Calculated properties

a free-standing (111) film of 6 cation layers cut from polar orthorhombic (Pca21) ZrO2, polar axis c, with 1 × (OH⁻ added on the positive face and H⁺ added on the negative face), doped with 1 Ti for Zr per 46 Å² cell, dopants in the middle layers | r2SCAN+rVV10 (remark: not checked against measurements; sensitive to the arrangement of H; its sign can depend on which middle layer the dopants took) | dopant-induced shift in the vacuum-level step ΔE_vac (P+ surface minus P− surface) 0.01 eV
free-standing (001) slab of polar orthorhombic (Pca21) HfO₂ with 6 cation layers, polar axis c, 1×2 cell, with 2 × (OH⁻ added on the positive face and H⁺ added on the negative face), doped with 1 N for O and 1 F for O per 52 Å² cell, dopants in the outermost cation layer at the polarization's positive face | r2SCAN on r2SCAN+rVV10 geometries (remark: not checked against measurements; includes a lasting rearrangement of the host; sensitive to the arrangement of H) | dopant-induced shift in the vacuum-level step ΔE_vac (P+ surface minus P− surface) -0.56 eV
a free-standing (111) film of 6 cation layers cut from polar orthorhombic (Pca21) HfO2, polar axis c, with 1 × (OH⁻ added on the positive face and H⁺ added on the negative face), doped with 1 La for Hf and 1 interstitial H per 45 Å² cell, dopants in the outermost cation layer at the polarization's positive face | r2SCAN+rVV10 (remark: not checked against measurements; includes a lasting rearrangement of the host; sensitive to the arrangement of H) | dopant-induced shift in the vacuum-level step ΔE_vac (P+ surface minus P− surface) -0.74 eV
free-standing (001) slab of polar orthorhombic (Pca21) ZrO₂ with 6 cation layers, P ∥ c, 1×2 supercell of area 53 Å², 2 OH⁻/H⁺ adsorbate pairs on the +/− polar faces, 2 Sc on Zr sites plus 1 V_O, dopants in the first cation layer at the + face | r2SCAN+rVV10 (remark: not checked against measurements; includes a lasting rearrangement of the host; sensitive to the arrangement of H) | dopant-induced shift in the vacuum-level step ΔE_vac (P+ surface minus P− surface) 0.14 eV
free-standing Hf₀.₅Zr₀.₅O₂ slab (parent phase: tetragonal P42/nmc, orientation: (101), cation layers: 6), indexed on a 3.6 × 3.6 × 5.2 Å cell, Hf and Zr in alternate planes, 1×2 cell, bare, doped with 2 Y for Hf and 1 O vacancy per 90 Å² cell, dopants in the middle layers | PBEsol on r2SCAN+rVV10 geometries (remark: not checked against measurements; its sign can depend on which middle layer the dopants took) | vacuum-level offset relative to its undoped value (high-E_vac face minus low-E_vac face, labelled prior to doping) 0.05 eV
free-standing (001) slab of polar orthorhombic (Pca21) ZrO₂ with 6 cation layers, polarization along c, 1×2 cell, OH⁻-capped positive face and H⁺-capped negative face with 2 of each per cell, 1 Y replacing Zr with 1 extra H on interstitial sites per 53 Å² cell, dopants in the outermost cation layer of the H⁺-capped face | LDA on r2SCAN+rVV10 geometries (remark: not checked against measurements; sensitive to the arrangement of H) | dopant-induced shift in the vacuum-level step ΔE_vac (P+ surface minus P− surface) 0.00 eV
a free-standing (001) film of 6 cation layers cut from polar orthorhombic (Pca21) ZrO2, polar axis c, 1×2 cell, with 2 × (OH⁻ added on the positive face and H⁺ added on the negative face), doped with 1 Mg for Zr and 1 O vacancy per 53 Å² cell, dopants in the middle layers | LDA on r2SCAN+rVV10 geometries (remark: not checked against measurements; the doped film is only metastable; includes a rearrangement of a face; sensitive to the arrangement of H; its sign can depend on which middle layer the dopants took) | dopant-induced shift in the vacuum-level step ΔE_vac (P+ surface minus P− surface) -1.31 eV
slab model of the monoclinic Hf₀.₅Zr₀.₅O₂ (1̄11) surface (P21/c, free-standing, 6 cation layers), Hf and Zr in alternate planes, with 2 H2O taken up on each face, doped with 1 Sr for Hf and 1 O vacancy per 44 Å² cell, dopants in the middle layers | LDA on r2SCAN+rVV10 geometries (remark: not checked against measurements; sensitive to the arrangement of H; its sign can depend on which middle layer the dopants took) | vacuum-level offset relative to its undoped value (high-E_vac face minus low-E_vac face, labelled prior to doping) -0.10 eV
free-standing (111) slab of polar orthorhombic (Pca21) HfO₂ with 6 cation layers, P along c, 1 × (+OH⁻ positive face, +H⁺ negative face), 2 Y-for-Hf substitution and 1 V_O per 45 Å² surface cell, dopants in the inner middle layers | r2SCAN on r2SCAN+rVV10 geometries (remark: not checked against measurements; sensitive to the arrangement of H; its sign can depend on which middle layer the dopants took) | dopant-induced shift in the vacuum-level step ΔE_vac (P+ surface minus P− surface) 0.02 eV
free-standing (001) slab of polar orthorhombic (Pca21) ZrO₂ with 6 cation layers, polar c direction, each 53 Å² 1×2 cell carrying 2 OH⁻ on its positive polar surface and as many H⁺ on its negative one, with 1 Hf in place of Zr in the outermost cation plane on the positive side | PBEsol on r2SCAN+rVV10 geometries (remark: not checked against measurements; sensitive to the arrangement of H) | dopant-induced shift in the vacuum-level step ΔE_vac (P+ surface minus P− surface) 0.05 eV
slab model of the monoclinic Hf₀.₅Zr₀.₅O₂ (001) surface (P21/c, free-standing, 6 cation layers), Hf and Zr alternating by plane, 2×1 in-plane cell, bare surfaces, substitutional In on Hf (2) and O vacancies (1) per 53 Å² cell, dopants in the middle of the film | r2SCAN+rVV10 (remark: not checked against measurements; its sign can depend on which middle layer the dopants took) | vacuum-level offset relative to its undoped value (high-E_vac face minus low-E_vac face, labelled prior to doping) -0.32 eV
a free-standing (111) film of 6 cation layers cut from polar orthorhombic (Pca21) ZrO2, polar axis c, with 1 × (OH⁻ added on the positive face and H⁺ added on the negative face), doped with 1 La for Zr and 1 interstitial H per 46 Å² cell, dopants in the outermost cation layer at the polarization's negative face | r2SCAN+rVV10 (remark: not checked against measurements; sensitive to the arrangement of H) | dopant-induced shift in the vacuum-level step ΔE_vac (P+ surface minus P− surface) 1.00 eV
free-standing (001) slab of polar orthorhombic (Pca21) ZrO₂ with 6 cation layers, polar axis along c, 1×2 supercell (53 Å²) with 2 OH⁻ adsorbed on the positive surface and 2 H⁺ on the negative surface, 1 Ca substituting for Zr and 1 oxygen vacancy, dopants in the outermost cation layer of the negative polar surface | r2SCAN on r2SCAN+rVV10 geometries (remark: not checked against measurements; includes a lasting rearrangement of the host; sensitive to the arrangement of H) | dopant-induced shift in the vacuum-level step ΔE_vac (P+ surface minus P− surface) -0.90 eV
freestanding GaN thin film with (0001) orientation and 7 cation layers derived from the wurtzite structure (P63mc), 2×2 supercell, 3 OH⁻ added on the face P points toward and 3 H⁺ on the opposite face, 1 substitutional Al_Ga per 35 Å² in the middle layers | LDA on r2SCAN+rVV10 geometries (remark: not checked against measurements; sensitive to the arrangement of H; its sign can depend on which middle layer the dopants took) | dopant-induced shift in the vacuum-level step ΔE_vac (P+ surface minus P− surface) 0.05 eV
free-standing (111) slab of polar orthorhombic (Pca21) HfO₂ with 6 cation layers, polar axis c, with 1 × (OH⁻ added on the positive face and H⁺ added on the negative face), doped with 1 Ti for Hf per 45 Å² cell, dopants in the outermost cation layer at the polarization's positive face | PBEsol on r2SCAN+rVV10 geometries (remark: not checked against measurements; sensitive to the arrangement of H) | dopant-induced shift in the vacuum-level step ΔE_vac (P+ surface minus P− surface) 0.03 eV
free-standing (001) slab of polar orthorhombic (Pca21) Hf₀.₅Zr₀.₅O₂ with 6 cation layers, polar axis c, Hf and Zr in alternating planes, 1×2 cell, with 2 OH⁻ on the positive face and 2 H⁺ on the negative face, doped with 1 Be for Hf and 1 O vacancy per 53 Å² cell, dopants in the outermost cation layer at the negative face | LDA on r2SCAN+rVV10 geometries (remark: not checked against measurements; includes a lasting rearrangement of the host; sensitive to the arrangement of H) | dopant-induced shift in the vacuum-level step ΔE_vac (P+ surface minus P− surface) -0.27 eV